B2 MnZn (space group Pm-3m)
functional: DFT (r2SCAN)
Im ε_inter at ħω = 0.5 eV: 21
Im ε_inter at ħω = 0.75 eV: 15
Im ε_inter at ħω = 1 eV: 13
Im ε_inter at ħω = 1.25 eV: 13
Im ε_inter at ħω = 1.5 eV: 33
Im ε_inter at ħω = 2 eV: 12

NbRhTe5 (space group Cmcm)
functional: r2SCAN+rVV10
Im ε_inter at ħω = 0.5 eV: 40
Im ε_inter at ħω = 0.75 eV: 18
Im ε_inter at ħω = 1 eV: 19
Im ε_inter at ħω = 1.25 eV: 19
Im ε_inter at ħω = 1.5 eV: 17
Im ε_inter at ħω = 2 eV: 13

Ag4MgY3 (space group P4/mmm)
functional: DFT (r2SCAN)
Im ε_inter at ħω = 3 eV: 7.4
Im ε_inter at ħω = 5 eV: 5.7

Au2PdSn4 (space group C2/m)
functional: DFT (r2SCAN)
Im ε_inter at ħω = 3 eV: 11
Im ε_inter at ħω = 5 eV: 4.1

Ni2PSi (space group Pmmn)
functional: DFT (r2SCAN)
Im ε_inter at ħω = 0.5 eV: 80
Im ε_inter at ħω = 0.75 eV: 26
Im ε_inter at ħω = 1 eV: 18
Im ε_inter at ħω = 1.25 eV: 14
Im ε_inter at ħω = 1.5 eV: 14
Im ε_inter at ħω = 2 eV: 13

GaRh4Zn3 (space group I4/mmm)
functional: DFT (r2SCAN)
Im ε_inter at ħω = 3 eV: 12
Im ε_inter at ħω = 5 eV: 3.9

Hf3Ti2As3 (space group P63/mcm)
functional: DFT (r2SCAN)
Im ε_inter at ħω = 0.5 eV: 55
Im ε_inter at ħω = 0.75 eV: 46
Im ε_inter at ħω = 1 eV: 35
Im ε_inter at ħω = 1.25 eV: 29
Im ε_inter at ħω = 1.5 eV: 26
Im ε_inter at ħω = 2 eV: 19

Se5Y2 (space group Cmcm)
functional: r2SCAN+rVV10
Im ε_inter at ħω = 3 eV: 3.0
Im ε_inter at ħω = 5 eV: 10

Ge2La3Pd7 (space group I4/mmm)
functional: DFT (r2SCAN)
Im ε_inter at ħω = 3 eV: 12
Im ε_inter at ħω = 5 eV: 7.9

Hf3Pd4P3 (space group Pnma)
functional: DFT (r2SCAN)
Im ε_inter at ħω = 0.5 eV: 36
Im ε_inter at ħω = 0.75 eV: 29
Im ε_inter at ħω = 1 eV: 25
Im ε_inter at ħω = 1.25 eV: 26
Im ε_inter at ħω = 1.5 eV: 20
Im ε_inter at ħω = 2 eV: 22

Sr2YPd4Sn3 (space group P-4m2)
functional: DFT (r2SCAN)
Im ε_inter at ħω = 3 eV: 7.7
Im ε_inter at ħω = 5 eV: 5.4

Ni5Sr2Zn5 (space group Pmmm)
functional: DFT (r2SCAN)
Im ε_inter at ħω = 3 eV: 10
Im ε_inter at ħω = 5 eV: 4.4

Si3Ta4V (space group I4/mcm)
functional: DFT (r2SCAN)
Im ε_inter at ħω = 3 eV: 16
Im ε_inter at ħω = 5 eV: 12

HfNTi (space group Cmmm)
functional: DFT (r2SCAN)
Im ε_inter at ħω = 0.5 eV: 31
Im ε_inter at ħω = 0.75 eV: 25
Im ε_inter at ħω = 1 eV: 23
Im ε_inter at ħω = 1.25 eV: 21
Im ε_inter at ħω = 1.5 eV: 18
Im ε_inter at ħω = 2 eV: 16

La4N3S (space group R-3m)
functional: DFT (r2SCAN)
Im ε_inter at ħω = 3 eV: 4.3
Im ε_inter at ħω = 5 eV: 6.4

Cu2Ti3 (space group I4/mmm)
functional: DFT (r2SCAN)
Im ε_inter at ħω = 0.5 eV: 81
Im ε_inter at ħω = 0.75 eV: 32
Im ε_inter at ħω = 1 eV: 18
Im ε_inter at ħω = 1.25 eV: 25
Im ε_inter at ħω = 1.5 eV: 26
Im ε_inter at ħω = 2 eV: 26